Pt$_{5}$Rh$_{3}$ (space group R-3m) / MACE-MPA-0 (machine-learned potential) / modulus of rigidity (Hill average) 86.39 GPa / polycrystalline Young's modulus (Hill) 232.3 GPa / C11 380.0 GPa / C12 192.8 GPa / C13 177.4 GPa / C33 390.9 GPa
Sc$_{3}$AlO (space group Pm-3m), +1.5% biaxial strain in the (111) plane / r2SCAN / N(E) within ~0.2 eV of E$_{F}$ 0.691 states/eV per atom / energy relative to the unstrained structure 5.168 meV/atom / ⟨σ$_{∥}$⟩ (tension positive) 3.294 GPa
Na$_{2}$ZnGeTe$_{4}$ (space group I-4) / r2SCAN / electron effective mass 1.10 m_0
MgZrFeGe$_{2}$ (space group C2/m) / r2SCAN / calculated bandgap 0.0 eV
HgAsSb (space group P3m1) / LDA / frequency of the lowest Γ-point optical mode (negative values denote imaginary frequencies) 100.1 cm-1
ordered Fr$_{2}$MgTe$_{0.5}$Se$_{1.5}$ (space group Cm) / r2SCAN / average distance from the Te site to its 2 nearest neighbors 2.841 Å
Tl2RuCl2Br4 (space group C2/m) / HSE06 / calculated bandgap 1.1 eV
CdRhH6 (space group R-3) / MS0 / N(E) within ~0.2 eV of E$_{F}$ 0.120 states/eV per atom
CdHg3S2Te2 (space group R3m), +2% uniaxial strain along [1-100] / MACE-MPA-0 (machine-learned potential) / average volume per atom 32 Å³/atom
BaSiTe3 (space group C2/m) / PBEsol / calculated direct band gap 0.599 eV
TaW3S4Se4 (space group Imm2) / optB88-vdW / N(E) within ~0.4 eV of E$_{F}$ 0.281 states/eV per atom
Au$_{2}$Ag$_{3}$ (space group Immm) / r2SCAN / d$_{max}$ from Ag to its first coordination shell 2.920 Å
Nb$_{3}$WMo$_{4}$ (space group P4/mmm) / MACE-MPA-0 (machine-learned potential) / incompressibility 280 GPa
ZrTi$_{6}$C$_{2}$N$_{5}$ (space group Cm) / PET-OMat-S (machine-learned potential) / frequency of the lowest Γ-point optical mode (negative values denote imaginary frequencies) 169.0 cm-1
Hf5WCo4 (space group P4/mmm) / HSE06 / net magnetization 0.3 μB/atom
La3CuZrS7 (space group P63), +1.2% biaxial strain in the (10-10) plane / optPBE-vdW / calculated direct band gap 2.000 eV
C$_{3}$H$_{3}$BrN$_{2}$O$_{3}$ (space group P2$_{1}$/m), +1% biaxial strain in the (001) plane, other dimensions held / r2SCAN+rVV10 / electron effective mass 4.46 m_0
Pt$_{3}$Au$_{3}$NiSn (space group Amm2), on the lattice of Pd3Pt3NiSn / PBEsol / calculated bandgap 0.0 eV
NbS2, sheet, +1% uniaxial strain in its plane, at right angles to a shortest lattice vector / GFN1-xTB (tight binding) (remark: without LO-TO splitting) / maximum zone-center phonon frequency (no LO-TO splitting) 354 cm-1
NiAg$_{2}$Cu$_{2}$Ir$_{2}$ (space group P1), Cm order with 46% unlike pairs / WC (remark: doubtful: the average over energy may be far from the value at the Fermi level itself, and can even change the other way) / N(E) within ~0.4 eV of E$_{F}$ 0.838 states/eV per atom
Lu6MoO12 (space group R-3), on the lattice of Sc6MoO12 / PBEsol0 / calculated direct band gap 4.204 eV / modulus of rigidity (Hill average) 95.98 GPa / polycrystalline Young's modulus (Hill) 259.0 GPa / C11 425.9 GPa / C12 266.1 GPa / C13 189.8 GPa
LaF3 (space group P63/mmc), +2% uniaxial strain along [0001], other dimensions held / vdW-DF3-opt2 / calculated bandgap 6.1 eV; vs expt.: unstrained LaF3 (P-3c1): band gap 9.7 eV
famatinite Cu$_{3}$SbS$_{4}$ (space group I-42m), +0.8% uniaxial strain along [110] / r2SCAN / N(E) within ~0.2 eV of E$_{F}$ 0.147 states/eV per atom / energy relative to the unstrained structure 0.280 meV/atom / σ$_{uniaxial}$ (tensile > 0) 0.645 GPa
C8H18N2O4 (space group C2/m), at 4 GPa / sX-LDA / calculated direct band gap 6.333 eV / reciprocal of the direction-averaged inverse hole effective mass 1.526 m_0